Calculated properties

Within r2SCAN+rVV10, tetragonal (P42/nmc) Hf0.5Zr0.5O2 with Ga on 3.12% of the cation sites, Sc on 3.12% of the cation sites and compensating vacancies on 1.56% of the O sites (stress-free, one quasi-random Hf15Zr15GaScO63 cell) (remark: the tetragonal cell is distorted, and is tetragonal only on average) is found to have a mean interatomic distance from Ga to its bonded neighbors of 1.875 Å.